Crystal, Space group, System, Functional, Remark, Result
"bare θ-TaN(0001), ending in Ta", -, "surface Ta atom (bonded to 3 N, and to 2 C and O of the adsorbate; level with the adsorbate-free surface's top heavy atom; one of 2 alike) beside reacted hexafluoroacetylacetone (enol) (split into C5HF6O2 (on Ta) and H (on Ta)), coverage 1.12 per nm²", RPBE ΔSCF on r2SCAN+rVV10 geometries, "its lab check passed, but had no case like this; the surface is metastable, as it has a lower form; its calibration, in a metal, may not carry over; other products may be lower", "EB(Ta 4f7/2) (EF = 0, calibrated to one experimental line) 22.86 eV"
BAs, F-43m, "O on As's site at the As core of the 30° Shockley partial, Burgers vector 1/6⟨112⟩, line along ⟨110⟩, glide plane (111), core structure: glide set, with its core atoms paired along the line, one defect per 13.5 Å of line", r2SCAN meta-GGA, this method missed its lab check in Si, "dislocation binding energy of the defect with charge 0, positive if attractive 1.95 eV"